* TiTa3N6 in C2/m: DFT (r2SCAN) formation energy -1.34 eV per atom
* PtIrCoFe<sub>6</sub> in #164: DFT (r2SCAN) formation energy -0.18 eV per atom
* Cu3AlAs2 in Amm2: r²SCAN+rVV10 formation energy -0.17 eV per atom
* TiLi<sub>6</sub>Si in #129: DFT (r2SCAN) formation energy -0.11 eV per atom
* AlNi<sub>3</sub>Si<sub>2</sub> in #191: DFT (r2SCAN) formation energy -0.50 eV per atom
* chromium monotelluride in #129: r²SCAN+rVV10 formation energy -0.15 eV per atom
* PtWSe3 in R-3m: r²SCAN+rVV10 formation energy -0.38 eV per atom
* TmSc3O6 in P21/m: DFT (r2SCAN) formation energy -3.82 eV per atom
* Ta2Te5 in P63/mmc: r²SCAN+rVV10 formation energy -0.21 eV per atom
* Bi<sub>3</sub>Fe in #62: r²SCAN+rVV10 formation energy 0.17 eV per atom